We ran DFT (PBEsol) on Zn4SeTe3 (R3m) and found that its electron effective mass is 0.09 m_e.
We ran DFT (PBEsol) on Cd6Se5Te (Cm) (-1.6% biaxial strain in the (100) plane) and found that its electron effective mass is 0.07 m_e.
We ran DFT-LDA on Al7Te10 (R32) (+0.5% biaxial strain parallel to (10-10)) (remark: doubtful: the k-points may have missed a band edge, or a crossing of bands) and found that its electron effective mass is 0.71 m_e.
When scheelite-type ReAgO4 (+2.4% biaxial strain parallel to (100)) is calculated with r2SCAN meta-GGA, the electron effective mass is 1.13 m_e.
When Sc2YN3 (Cmcm) (-1.5% [010] uniaxial strain) is calculated with DFT (PBE), the electron effective mass is 0.37 m_e.
When Ga4P3As (Cm) (uniaxial ε_[010] = +3%, ε⊥ = 0) is calculated with DFT (PBE), the electron effective mass is 0.07 m_e.
When Al4P2AsSb (Pmm2) is calculated with DFT-LDA, the electron effective mass is 0.27 m_e.
We ran DFT (PBE) on NaAlTe2 (I4/mcm) (-1% biaxial strain in the (001) plane) and found that its electron effective mass is 0.28 m_e.